DFT results

SnCaAs2 (I-42d) | r2SCAN | formation energy -0.62 eV/atom
PdNaRbC2 (P3m1) | PET-OMAD-S (machine-learned potential) | formation energy 0.14 eV/atom
Ag2InBS4 (I-4) | PBEsol+D3(BJ) (remark: doubtful: it includes the strain energy of another functional's geometry) | formation energy -0.40 eV/atom
Y4SiSeS2 (P2/m) | PBEsol | formation energy -1.79 eV/atom